Calculated properties

With optB88-vdW on rev-vdW-DF2 geometries, we obtain for an ordered monolayer of the alcohol C12H26O (R-OH → RO* + H*, R = dodecyl, H* on a surface anion) on bare RuO2(110) (5.1 molecules per nm², 2 per cell) (remark: this kind of calculation missed its lab check; r2SCAN+rVV10's magnetism here may be an artefact; such changes were mostly too negative; noisy by about 0.05 eV; protons moved, so the layer isn't quite the equation's product; without spin, though the layer may be magnetic) a Φ<sub>coated</sub> − Φ<sub>uncoated</sub> of -1.42 eV.